ScB2As3 in P-3m1
functional: PBE+D3(BJ)
cell volume per atom: 16 A^3/atom

AgCu2Pb in F-43m
functional: DFT-PBE
cell volume per atom: 18 A^3/atom

NaMoO3 in R-3c, +1% biaxial strain in the (0001) plane
functional: DFT-PBEsol
cell volume per atom: 12 A^3/atom

Ga3AlAs4 in P3m1
functional: PBE+D3
cell volume per atom: 24 A^3/atom